First-principles data

monoclinic HfO2, Hf-site Ti complexed with a native O interstitial, charge 0, on the O site with 3 Hf at 2.04 to 2.14 Å, atom: O with 1 O at 1.49 Å and 2 Hf at 2.16 to 2.17 Å, part of the defect / r²SCAN ΔSCF (remark: such values missed their lab check) / ΔEB(O 1s) relative to the perfect-crystal O site average 1.87 eV / initial-state contribution to the O 1s core-level shift relative to the average over O sites in the perfect crystal 1.91 eV / final-state contribution to the O 1s core-level shift relative to the average over O sites in the perfect crystal -0.04 eV